Computed values

r2SCAN with semicore states predicts that an O atom (bonded to 3 In and 1 Ga at 2.01 to 2.35 Å) in amorphous InGaZnO4 (cooled at 3 K/ps) (defect-free, quenched sample 5) (remark: such values missed their lab check; a learned potential made the glass) has a ¹⁷O C_Q of -2.21 MHz.